Crystal, System, Theory, Remark, Result
amorphous oxide with a metal composition of In:Ga:Zn = 2:1:2, "In atom (bonded to 5 O; 3.26 Å from the defect) at interstitial H (charge +1; as a hydroxyl; nearest metals Zn at 2.5 Å, Zn at 2.6 Å, In at 2.8 Å, Zn at 2.9 Å and Zn at 3.0 Å)", HSE06 on r2SCAN geometries, "such values missed their lab check, which had only other elements; a learned potential made the glass", ¹¹⁵In nuclear quadrupole coupling constant (C_Q) -103 MHz
"amorphous Si3N4 with NH2 and NH surface densities of 4.3 and 4.3 nm⁻², respectively", "F atom (in C4F5; bonded to C; F-C 1.31 Å; one of 2 alike) of reacted hexafluorobutadiene (split into C4F5 (on N) and F (on Si)), at a coverage of 0.86/nm²", r2SCAN+rVV10, "one small patch, and a learned potential made the glass; the surface is metastable, as it has a lower form; other products may be lower", height h above the top non-H atom of the adsorbate-free slab 1.9 Å